Calculated properties

diffusion of the interstitial C in bulk fluorite NiSi2 was studied in DFT (PBEsol) (remark: not checked against measurements), where its migration energy (E$_{m}$) equals 0.50 eV.
diffusion of the pair of substitutional Cu and a vacancy on Si sites along the (011) twin boundary in MnP-type NiSi was studied in RPBE (remark: not checked against measurements; a path might leave an antisite behind), where its migration barrier along [100] equals 1.27 eV, its excess migration barrier over bulk for the easiest direction equals 0.23 eV and its migration barrier in the easiest direction minus the bulk's, plus the segregation energy equals -0.06 eV.
Tin diffusing by the vacancy mechanism in hafnium carbide in Fm$\bar{3}$m (on C's site, paired with a vacancy of C) was studied in r2SCAN meta-GGA (remark: not checked against measurements; activation energies built on it missed their lab check), where its 3D migration barrier equals 3.66 eV and its energy of the highest solute–vacancy exchange transition state above the lowest-energy solute–vacancy pair equals 2.72 eV.
Platinum diffusing by the vacancy mechanism in rhodium aluminide in Pm$\bar{3}$m (on Rh's site, paired with a vacancy of Rh) was studied in r2SCAN meta-GGA (remark: not checked against measurements; an upper bound; activation energies built on it missed their lab check), where its 3D migration barrier equals 3.71 eV and its energy of the highest solute–vacancy exchange transition state above the lowest-energy solute–vacancy pair equals 3.59 eV.
Within optB86b-vdW on r²SCAN geometries, Hf migration by the vacancy mechanism in RuTi in Pm-3m (starting from Hf on Ru's site and a vacancy of Ru, whose lowest pair has Hf moved to Ti's site) (remark: not checked against measurements; a structure wasn't relaxed in its final electronic state; an upper bound; activation energies built on it missed their lab check) is found to have a 3D migration barrier of 4.35 eV and an energy of the highest solute–vacancy exchange transition state above the lowest-energy solute–vacancy pair of 1.67 eV.
Within optB86b-vdW on r²SCAN geometries, potassium diffusing by the vacancy mechanism in copper in Fm$\bar{3}$m (on Cu's site, paired with a vacancy of Cu) (remark: not checked against measurements) is found to have a 3D migration barrier of 1.12 eV, an energy of the highest solute–vacancy exchange transition state above the lowest-energy solute–vacancy pair of 1.12 eV and a vacancy–solute binding energy, positive for attraction of 1.05 eV.
diffusion of the interstitial O along the coincidence interface of Si-terminated NiSi2(111) with Ti-terminated TiN(111) (matched at 7:12 surface cells, rotated by 10.9°, TiN strained by -2.8% and -2.8%) was studied in RPBE (remark: the same calculation in r2SCAN missed its lab check; an idealized interface), where its migration barrier along [$\bar{1}$01] equals 1.12 eV, its migration barrier along [1$\bar{2}$1] equals 1.12 eV, its excess migration barrier over bulk for the easiest direction equals 0.28 eV and its migration barrier in the easiest direction minus the bulk's, plus the segregation energy equals -1.49 eV.
Germanium hopping between interstitial positions in zinc blende gallium phosphide in F$\bar{4}$3m (path: the lowest for long-range travel, charge 0) was studied in r2SCAN meta-GGA (remark: not checked against measurements), where its barrier height for migration equals 0.91 eV.
Within PBEsol on r²SCAN geometries, niobium hopping between interstitial positions in molybdenum phosphide in P$\bar{6}$m2 (remark: not checked against measurements) is found to have a migration energy in the (001) plane of 1.32 eV, a 3D migration barrier of 1.68 eV, a solution energy at the highest saddle point, relative to bulk Nb of 8.11 eV, an energy of the true interstitial relative to the lowest-energy configuration, in which it occupies a host site of 0.42 eV and an E$_{m}$ for the direct interstitial mechanism, solute never residing on a host site of 0.90 eV.
Palladium diffusing by the vacancy mechanism in rhodium silicide in Pnma (on Si's site, paired with a vacancy of Si, axes b < a < c) was studied in PBEsol on r²SCAN geometries (remark: not checked against measurements; activation energies built on it missed their lab check), where its migration energy along [010] equals 0.60 eV, its upper bound on the 3D migration barrier equals 1.94 eV and its energy of the highest solute–vacancy exchange transition state above the lowest-energy solute–vacancy pair equals 0.06 eV.
diffusion of the pair of substitutional Ni and a vacancy on Si sites along the (114)[1-10] symmetric tilt grain boundary in C11b WSi2 was studied in r2SCAN meta-GGA (remark: not checked against measurements), where its migration barrier along [1$\bar{1}$0] equals 1.94 eV, its migration barrier along [22$\bar{1}$] equals 4.43 eV and its excess migration barrier over bulk for the easiest direction equals 1.41 eV.
Within PBEsol on r²SCAN geometries, tantalum hopping between interstitial positions in tungsten mononitride in Pm$\bar{3}$m (remark: not checked against measurements) is found to have a migration energy along [001] of 7.91 eV, an upper bound on the 3D migration barrier of 7.91 eV and a solution energy at the highest saddle point, relative to bulk Ta of 6.94 eV.
Within optB86b-vdW on r²SCAN geometries, cadmium hopping between interstitial positions in zirconium disilicide in Cmcm (axes c < a < b) (remark: not checked against measurements) is found to have a migration energy along [001] of 1.05 eV, a migration energy in the (010) plane of 1.08 eV, an upper bound on the 3D migration barrier of 3.33 eV and a solution energy at the highest saddle point, relative to bulk Cd of 4.88 eV.
Within RPBE on r²SCAN geometries, rhenium hopping between interstitial positions in dititanium nitride in P4$_{2}$/mnm (remark: not checked against measurements; a lower, disordered structure isn't counted) is found to have a migration energy along [001] of 0.18 eV, a 3D migration barrier of 0.92 eV and a solution energy at the highest saddle point, relative to bulk Re of 6.05 eV.
diffusion of the Si vacancy along the Σ9 (221)[1-10] symmetric tilt grain boundary in fluorite CoSi2 was studied in r2SCAN meta-GGA (remark: not checked against measurements), where its migration barrier along [1$\bar{1}$0] equals 1.60 eV, its migration barrier along [11$\bar{4}$] equals 2.05 eV, its excess migration barrier over bulk for the easiest direction equals -0.31 eV and its migration barrier in the easiest direction minus the bulk's, plus the segregation energy equals -1.68 eV.
Copper hopping between interstitial positions in trimolybdenum silicide in Pm$\bar{3}$n was studied in r2SCAN meta-GGA (remark: not checked against measurements), where its 3D migration barrier equals 0.25 eV and its solution energy at the highest saddle point, relative to bulk Cu equals 6.29 eV.
Within DFT (PBEsol), diffusion of the pair of substitutional Si and a vacancy on Al sites along the Σ5 (210)[001] symmetric tilt grain boundary in L12 Al3Sc (remark: not checked against measurements) is found to have a migration barrier along [001] of 1.04 eV, a migration barrier along [1$\bar{2}$0] of 1.04 eV, an excess migration barrier over bulk for the easiest direction of -0.02 eV and a migration barrier in the easiest direction minus the bulk's, plus the segregation energy of -1.36 eV.
Rhodium diffusing by the vacancy mechanism in titanium monosilicide in Pnma (on Si's site, paired with a vacancy of Si, axes b < c < a) was studied in optB86b-vdW on r²SCAN geometries (remark: not checked against measurements; an upper bound; activation energies built on it missed their lab check), where its migration energy along [010] equals 2.14 eV, its upper bound on the 3D migration barrier equals 2.80 eV and its energy of the highest solute–vacancy exchange transition state above the lowest-energy solute–vacancy pair equals 1.57 eV.
Within r2SCAN meta-GGA, Mn migration by the interstitial mechanism in HfB2 in P6/mmm (remark: not checked against measurements) is found to have a migration energy in the (001) plane of 1.89 eV, a 3D migration barrier of 2.18 eV, an energy of the true interstitial relative to the lowest-energy configuration, in which it occupies a host site of 1.32 eV and an E$_{m}$ for the direct interstitial mechanism, solute never residing on a host site of 0.57 eV.
Within optB86b-vdW on r²SCAN geometries, yttrium diffusing by the vacancy mechanism in tantalum diboride in P6/mmm (on Ta's site, paired with a vacancy of Ta) (remark: not checked against measurements; activation energies built on it missed their lab check) is found to have a migration energy in the (001) plane of 6.17 eV, an upper bound on the 3D migration barrier of 10.16 eV and an energy of the highest solute–vacancy exchange transition state above the lowest-energy solute–vacancy pair of 5.63 eV.
Within RPBE on r²SCAN geometries, Sc migration by the vacancy mechanism in Hf in P63/mmc (on Hf's site, paired with a vacancy of Hf) (remark: not checked against measurements) is found to have a 3D migration barrier of 0.99 eV, an energy of the highest solute–vacancy exchange transition state above the lowest-energy solute–vacancy pair of 0.78 eV and a vacancy–solute binding energy, positive for attraction of 0.01 eV.
Germanium hopping between interstitial positions in Ta$_{4}$N$_{3}$ in I4/mmm (vacancy-ordered rock-salt structure) was studied in RPBE on r²SCAN geometries (remark: not checked against measurements; a lower path may be missing), where its migration energy in the (001) plane equals 4.47 eV, its upper bound on the 3D migration barrier equals 5.08 eV and its solution energy at the highest saddle point, relative to bulk Ge equals 8.81 eV.
Within RPBE, migration of the In$_\text{Ni}$–V$_\text{Ni}$ pair in fcc nickel (path: the lowest for long-range travel) is found to have a barrier height for migration of 1.18 eV.
Within DFT (PBEsol), diffusion of the O interstitial or interstitialcy along the (10-12) twin boundary in WC-type TaN (remark: not checked against measurements) is found to have a migration barrier along [1$\bar{2}$10] of 1.39 eV, a migration barrier along [10$\bar{1}$$\bar{1}$] of 3.98 eV, an excess migration barrier over bulk for the easiest direction of -2.20 eV and a migration barrier in the easiest direction minus the bulk's, plus the segregation energy of -5.58 eV.